Computed values

Zn2BeO3 (Imm2, no. 44) by derived from HSE06, and from the study of doping limits (r2SCAN, against HSE06's band edges) -> Fermi energy range ΔE_F between the two doping limits 4.02 eV
zinc-blende InN by derived from HSE06, and from the study of doping limits (r2SCAN, against HSE06's band edges) -> Fermi energy range ΔE_F between the two doping limits 2.81 eV
LiCu3TiSe4 (P-43m, no. 215) by derived from HSE06, and from the study of doping limits (r2SCAN+rVV10, against HSE06's band edges) -> Fermi energy range ΔE_F between the two doping limits 1.45 eV
CdIn2SnAs4 (I-42m, no. 121) by derived from HSE06, and from the study of doping limits (r2SCAN+rVV10, against HSE06's band edges) -> Fermi energy range ΔE_F between the two doping limits 0.71 eV
CuHg2BS4 (I-4, no. 82) by derived from HSE06, and from the study of doping limits (r2SCAN, against HSE06's band edges) -> Fermi energy range ΔE_F between the two doping limits 0.68 eV
orthorhombic GeS (Pnma) by derived from HSE06, and from the study of doping limits (r2SCAN+rVV10, against HSE06's band edges) -> Fermi energy range ΔE_F between the two doping limits 1.29 eV
La2ZnO4 (Pnma, no. 62) by derived from HSE06, and from the study of doping limits (r2SCAN, against HSE06's band edges) -> Fermi energy range ΔE_F between the two doping limits 2.36 eV
PrH2I (R-3m, no. 166) by derived from HSE06, and from the study of doping limits (r2SCAN+rVV10, against HSE06's band edges) -> Fermi energy range ΔE_F between the two doping limits 1.80 eV
Ga2GeSe (I-42d, no. 122) by derived from HSE06, and from the study of doping limits (r2SCAN+rVV10, against HSE06's band edges) -> Fermi energy range ΔE_F between the two doping limits 0.94 eV
orthorhombic MgGeN2 (Pna21) by derived from HSE06, and from the study of doping limits (r2SCAN, against HSE06's band edges) -> Fermi energy range ΔE_F between the two doping limits 2.30 eV
chalcopyrite ZnGeP2 (I-42d) by derived from HSE06, and from the study of doping limits (r2SCAN, against HSE06's band edges) -> Fermi energy range ΔE_F between the two doping limits 1.81 eV
Cu2InAlS4 (I-4, no. 82) by derived from HSE06, and from the study of doping limits (r2SCAN, against HSE06's band edges) -> Fermi energy range ΔE_F between the two doping limits 1.68 eV